Within HSE06, neutral antisite Sc on the Pt sublattice (Sc_Pt) (4-fold site) in Pt3ScLa2Si4 [P-4m2, #115] (30-atom host supercell, chemical potentials taken from the elemental phases) (remark: doubtful: it includes the strain energy of another functional's geometry) is found to have a ΔEf of 1.68 eV.
Ni4MgP2(11-20) [R-3m, #166] (slab thickness = 9.4 Å) was studied in HSE12, where its density of electronic states g(E) within roughly 0.2 eV on either side of the Fermi level equals 0.307 states/eV per atom.
As measured, undoped Ca2SnO4 (Pbam) has a band gap of 5.05 eV. Within r2SCAN, H substituting for O (H_O) (5-fold site) in calcium orthostannate [Pbam, #55] (1 in every 32 substituted) is found to have a theoretical largest spacing between adjacent energy levels near the Fermi level of 3.533 eV and a theoretical E_gap (HOMO-LUMO) of 0.000 eV.
Within r2SCAN+SOC, Si substituting for Al (site 3 of 4) in Ca3YAl8 [P3m1] (1 in 24) is found to have a substitution energy E_sub of 0.03 eV.
Within optB88-vdW, neutral antisite Ge on the Se sublattice (Ge_Se) in YLaGeSe [R3m, #160] (28-atom simulation cell) is found to have a density of electronic states g(E) within roughly 0.4 eV on either side of the Fermi level of 0.471 states/eV per atom.
Within PBEsol+SOC, neutral antisite Ag on the Zr sublattice (Ag_Zr) in ZrAg2RbCsTe4 [P2, #3] (36-atom simulation cell) (remark: doubtful: the moment doesn't fit the electron count, so bands are partly filled on this k-mesh) is found to have a net spin magnetisation per cell of 0.536 Bohr magnetons and a largest local spin magnetic moment μ_spin of 0.045 Bohr magnetons.
Ca substituting for Nb (Ca_Nb) in Cr3Si-type PtNb3 (1 in every 24 substituted) was studied in r2SCAN, where its substitution energy E_sub equals 1.67 eV.
Within LDA+SOC, neutral antisite Ge on the Si sublattice (Ge_Si) (next to 2 C) in Si4C3Ge [Pmc2_1, #26] (32-atom host supercell, chemical potentials taken from the elemental phases) (remark: doubtful: it includes the strain energy of another functional's geometry) is found to have a ΔEf of 0.61 eV.